14H-SiC (P3m1), (10-10) surface, ending in SiC (out of Si5C5) over Si3C3 (out of Si5C5) and Si4C4, from the bulk band edges by HSE06 → electron affinity χ 3.53 eV [expt.: SiC (6H, P63mc): electron affinity 3.9 eV]
orthorhombic BiNbO4 by r2SCAN → energy above the ground-state hull 0.0 meV per atom, cohesive energy 5.65 eV atom⁻¹, mass density 7.24 g/cc, formation energy E_f calculated with spin–orbit coupling (SOC) -2.227 eV atom⁻¹ [expt.: BiNbO4 (phase not stated): density 7.297 g/cm³ (from XRD lattice parameters)]
chalcopyrite AgGaTe2, V(Te) defect by r2SCAN+rVV10 with HSE06 band edges → emission linewidth at room temperature for hole capture by the -1 charge state 0.20 eV
HgZn3Se4 (Pmn21), (010) surface, ending in HgZnSe over Se, from the bulk band edges by r2SCAN+rVV10 → IP 5.80 eV
Rb2Hg3S4 (#72), Hg(S) defect by HSE06 → ε(2+/0) − E_v 1.62 eV, E_c − ε(2+/0) 1.10 eV, ε(0/2-) − E_v 2.30 eV, E_c − ε(0/2-) 0.43 eV
Ta4MoFe(100) (#123), terminated by Ta2Fe over Ta2Mo by r2SCAN → E_vac − E_F 3.80 eV
Y2ZnS4 (Pnma), (121) surface, ending in S over 2 S, from the bulk band edges by r2SCAN → electron affinity χ 3.66 eV
LiAg2UCl8 (#10) by r2SCAN+rVV10 → Li–Cl nearest-neighbor distance 2.36 Å, U–Cl nearest-neighbor distance 2.53 Å, Ag–Cl nearest-neighbor distance 2.57 Å
Dy2O3 (Ia-3), interstitial Mo by r2SCAN with HSE06 band edges (remark: further charges may be stable) → zero-phonon line for hole capture in charge state +2 2.88 eV, d_FC (hole capture, initial charge state +2) 0.89 eV, ⟨ħω⟩ (h⁺ capture, initial q = +2) 55 meV, lower bound on the Huang–Rhys factor S for hole capture in charge state +2 16.0, classical activation energy for non-radiative capture of a hole by the defect with charge +2 1.13 eV, PL band maximum ħω_max for radiative capture of a VBM hole in charge state +2 2.00 eV
RbZn2(HPO4)(PO4) (#2), C(O) defect, site 2i at 0.43 0.7 0.55 by r2SCAN with HSE06 band edges → ε(-/2-) − E_v 4.76 eV, E_c − ε(-/2-) 1.20 eV
CoMoTeO6 (P21212), (001) surface, ending in 2 O over Mo, from the bulk band edges by HSE06 → IP 8.09 eV
monoclinic HfO2, La(Hf)-Al(Hf) by r2SCAN → E_bind (Al(Hf)^{-} + La(Hf)^{-} -> (Al(Hf)-La(Hf))^{2-}, positive means attraction) 0.44 eV